With scalar-relativistic r²SCAN, we obtain for an isolated neutral Ga–Mo atom pair (lowest electronic state found, spin-unrestricted) a net unpaired electron count at an internuclear distance of 1.3 Å of 3, a net unpaired electron count at an internuclear distance of 1.4 Å of 3, a net unpaired electron count at an internuclear distance of 1.5 Å of 3, a net unpaired electron count at an internuclear distance of 1.6 Å of 3, a net unpaired electron count at an internuclear distance of 1.8 Å of 3 and a net unpaired electron count at an internuclear distance of 2 Å of 5.
Calculations on HfBr4 adsorbed on hydroxylated monoclinic ZrO2(-111), with 4.5 bridging OH per nm² (coverage 0.75 per nm², intact) with HSE06-D3//r²SCAN+rVV10 (remark: not checked against measurements; a bond of the surface opens) yield an E_slab+ads − E_slab − E_ads,free of -3.98 eV.